At the hybrid DFT (HSE06) level, the tetragonal B₂V₂Zr(100) surface (I4/mmm, tetragonal) (10.2 Å film) shows a calculated band gap Eg of 0.00 eV.
At the HSEsol level, a (10-10) film of Mn2Ge (about 14 Å thick, with Fe for the outermost Mn) shows a calculated band gap Eg of 0.00 eV.